{"compound": "Cu", "space_group": "Fm3̄m", "system": "interstitial B paired with interstitial N, supercell with 108 lattice sites", "method": "r²SCAN", "remark": "not checked against measurements; the lone B has another site of nearly the same energy; only an order of magnitude, with no vibrational entropy", "common logarithm of the equilibrium pair formation constant at 100 °C (pairs over the product of unbound solutes, each normalised per host atom, at infinite dilution)": 5.6, "common logarithm of the equilibrium pair formation constant at 400 °C (pairs over the product of unbound solutes, each normalised per host atom, at infinite dilution)": 3.7}
{"compound": "Ag", "space_group": "Fm3̄m", "system": "pair of substitutional In and Rh atoms on the Ag sublattice, supercell with 108 lattice sites", "method": "RPBE on rescaled r2SCAN geometries", "remark": "not checked against measurements; only an order of magnitude, with no vibrational entropy", "common logarithm of the equilibrium pair formation constant at 100 °C (pairs over the product of unbound solutes, each normalised per host atom, at infinite dilution)": 3.4, "common logarithm of the equilibrium pair formation constant at 400 °C (pairs over the product of unbound solutes, each normalised per host atom, at infinite dilution)": 2.4}
{"compound": "NiAl", "space_group": "Pm3̄m", "system": "pair of substitutional titanium atoms on the Al sublattice, CsCl-type, supercell with 108 lattice sites", "method": "r²SCAN", "remark": "not checked against measurements; may not be converged with the k-mesh; only an order of magnitude, with no vibrational entropy", "common logarithm of the equilibrium pair formation constant at 100 °C (pairs over the product of unbound solutes, each normalised per host atom, at infinite dilution)": 1.7, "common logarithm of the equilibrium pair formation constant at 400 °C (pairs over the product of unbound solutes, each normalised per host atom, at infinite dilution)": 1.4}
{"compound": "Al", "space_group": "Fm-3m", "system": "Ti-H pair (Ti on Al's site and interstitial H), 108-site supercell", "method": "RPBE on rescaled r2SCAN geometries", "remark": "not checked against measurements; takes r2SCAN's k-mesh correction, which is too large for this functional; only an order of magnitude, with no vibrational entropy", "common logarithm of the equilibrium pair formation constant at 100 °C (pairs over the product of unbound solutes, each normalised per host atom, at infinite dilution)": 4.0, "common logarithm of the equilibrium pair formation constant at 400 °C (pairs over the product of unbound solutes, each normalised per host atom, at infinite dilution)": 2.6}
{"compound": "Mo", "space_group": "Im-3m", "system": "Al-Al pair (Al on Mo's site), 108-site supercell", "method": "r²SCAN", "remark": "not checked against measurements; may not be converged with the k-mesh; only an order of magnitude, with no vibrational entropy", "common logarithm of the equilibrium pair formation constant at 100 °C (pairs over the product of unbound solutes, each normalised per host atom, at infinite dilution)": 1.5, "common logarithm of the equilibrium pair formation constant at 400 °C (pairs over the product of unbound solutes, each normalised per host atom, at infinite dilution)": 1.3}
{"compound": "Ir", "space_group": "Fm3̄m", "system": "pair of N atoms occupying interstitial sites, supercell with 108 lattice sites", "method": "PBEsol on rescaled r2SCAN geometries", "remark": "not checked against measurements; the interaction reaches far, so further shells and periodic images may matter; only an order of magnitude, with no vibrational entropy", "common logarithm of the equilibrium pair formation constant at 100 °C (pairs over the product of unbound solutes, each normalised per host atom, at infinite dilution)": 4.1, "common logarithm of the equilibrium pair formation constant at 400 °C (pairs over the product of unbound solutes, each normalised per host atom, at infinite dilution)": 2.3}
{"compound": "CuAl₂", "space_group": "I4/mcm", "system": "Ti_Al + F_i defect complex, θ phase, 96-atom host supercell", "method": "PBEsol on rescaled r2SCAN geometries", "remark": "not checked against measurements; the interaction reaches far, so further shells and periodic images may matter; only an order of magnitude, with no vibrational entropy", "common logarithm of the equilibrium pair formation constant at 100 °C (pairs over the product of unbound solutes, each normalised per host atom, at infinite dilution)": 3.0, "common logarithm of the equilibrium pair formation constant at 400 °C (pairs over the product of unbound solutes, each normalised per host atom, at infinite dilution)": 2.0}
{"compound": "Rh", "space_group": "Fm3̄m", "system": "interstitial N paired with interstitial O, supercell with 108 lattice sites", "method": "RPBE on rescaled r2SCAN geometries", "remark": "not checked against measurements; only an order of magnitude, with no vibrational entropy", "common logarithm of the equilibrium pair formation constant at 100 °C (pairs over the product of unbound solutes, each normalised per host atom, at infinite dilution)": 3.0, "common logarithm of the equilibrium pair formation constant at 400 °C (pairs over the product of unbound solutes, each normalised per host atom, at infinite dilution)": 2.0}
{"compound": "Co", "space_group": "Fm-3m", "system": "O-O pair (interstitial O), 108-site supercell", "method": "PBEsol on rescaled r2SCAN geometries", "remark": "not checked against measurements; only an order of magnitude, with no vibrational entropy", "common logarithm of the equilibrium pair formation constant at 100 °C (pairs over the product of unbound solutes, each normalised per host atom, at infinite dilution)": 3.0, "common logarithm of the equilibrium pair formation constant at 400 °C (pairs over the product of unbound solutes, each normalised per host atom, at infinite dilution)": 2.0}